formula	symmetry	functional	remark	result
F6InLiRb2	No. 225	DFT (r2SCAN)	-	number of electrons in occupied 2p states per F atom 5.7; VBM-referenced center of mass of the occupied F 2p partial DOS -0.81 eV
Ge4La2LiSi2	No. 65	DFT (r2SCAN)	-	E_f -0.42 eV per atom
Au3Ba2Sb4Sn	No. 115	r2SCAN+rVV10	-	ρ × λ (worst axis) 177 ×10⁻¹⁶ Ω m²
Cu2HgSiSe2S2	C2	DFT (r2SCAN)	-	Pugh's ratio B/G 2.62; longitudinal speed of sound 4.37 km s⁻¹; transverse elastic wave velocity v_t 2.20 km s⁻¹; Debye-averaged speed of sound 2.46 km s⁻¹; characteristic Debye temperature Θ 267 K; lower limit of lattice thermal conductivity 0.64 W/m-K
Ir2LaSb2	No. 129	DFT (r2SCAN)	-	E_f -0.75 eV per atom
LaRh2Si2	No. 139	DFT (r2SCAN)	-	interband ε_2 at 3 eV 13; interband ε_2 at 5 eV 8.3
C28H40NiO2P2	No. 2	r2SCAN+rVV10	-	m_e* at 4° from b 6.7 m₀; electron mass 21° off the [1−11] direction 22 m₀
C15H10ClFO2S	No. 2	r2SCAN+rVV10	-	nearest-neighbour C–H distance 1.08 Å; nearest-neighbour C–F distance 1.36 Å; nearest-neighbour C–O distance 1.37 Å; nearest-neighbour C–C distance 1.38 Å; nearest-neighbour O–S distance 1.50 Å; nearest-neighbour C–Cl distance 1.73 Å
Ba2O3Ru	No. 71	DFT (r2SCAN)	With all its spins parallel, the crystal lies 26 meV per spin above this order in r2SCAN, which is far less than in the model. So its spins don't follow the model, and none of these values can be relied on	asymptotic Curie temperature -457 K
Na2CuCl4	C2/m	DFT (r2SCAN)	-	effective electron mass in the b direction 12 m₀; effective electron mass along a* 22 m₀
Cr2Pt9Ga	P4/mmm	DFT (r2SCAN)	-	E_f -0.38 eV per atom
C8H6N2S6	No. 14	r2SCAN+rVV10	-	energy offset between the first and second valence bands 0.08 eV
BeGa4Rh5	No. 123	DFT (r2SCAN)	-	plasma energy 4.66 eV; r.m.s. Fermi speed 7.43 ×10⁵ m/s; resistivity–mean free path product (ρλ) 20.6 ×10⁻¹⁶ Ω m²; lowest free-carrier plasma energy 4.26 eV; maximum Drude plasma frequency 4.85 eV; resistivity scaling figure of merit ρλ for the best axis 19.2 ×10⁻¹⁶ Ω m²
Ag3LaZn2	No. 63	DFT (r2SCAN)	-	orbital-resolved DOS at E_F for La 5d (eV⁻¹ per La atom) 0.95; orbital-resolved DOS at E_F for La 4f (eV⁻¹ per La atom) 0.11; orbital-resolved DOS at E_F for Ag 4d (eV⁻¹ per Ag atom) 0.032; orbital-resolved DOS at E_F for Zn 3d (eV⁻¹ per Zn atom) 0.005
B2NbRu5Zr2	No. 127	DFT (r2SCAN)	-	unsigned quadrupole coupling constant (QCC) of Nb 7.45 MHz; highest pure quadrupole resonance frequency of niobium 1.24 MHz; principal component of the electric field gradient at the boron site 0.04 ×10²¹ V/m²
Y2Ni2Ga	C2/c	DFT (r2SCAN)	-	E_f -0.56 eV per atom